We ran HSE06 on r2SCAN+rVV10 geometries on an antipolar o-ZrO₂ (100) film (Pbca, freestanding, 6 cation layers thick) (indexing cell 10.1 Å × 5.3 Å × 5.1 Å, H₂O uptake of 4 per 27 Å² per side) (remark: the same calculation in r2SCAN+rVV10 missed its lab check; the bare film is only metastable) and found that its energy change from the bare film (per H2O taken up, negative if favorable) is -1.000 eV.